| crystal | symmetry | case | method | remark | result |
|---|---|---|---|---|---|
| Ge3Si2C | Cm, monoclinic | - | DFT-PBE | doubtful: it includes the strain energy of another functional's geometry | ΔH_f 0.24 eV atom⁻¹ |
| Cd8Se5Te3 | Cm | neutral Cd vacancy (site 7 of 8), 32-atom cell, from the pure elements | PET-OMAD-S (machine-learned potential) | - | E_form 2.57 eV |
| YSc2InN4 | P2/m | neutral In vacancy, 32-atom cell | HSEsol | doubtful: the moment doesn't fit the electron count, so bands are partly filled on this k-mesh | calculated largest gap near E_F 1.207 eV; calculated energy gap between occupied and unoccupied states 0.000 eV; M_tot per cell 2.497 Bohr magnetons; maximum local spin moment 0.259 Bohr magnetons |
| Ti2Si3C5 | R3m, rhombohedral | P-on-Si substitution (site 2 of 3), dopant: P, 16.7% | DFT-PBE | doubtful | M_tot per cell 0.386 Bohr magnetons; maximum local spin moment 0.208 Bohr magnetons |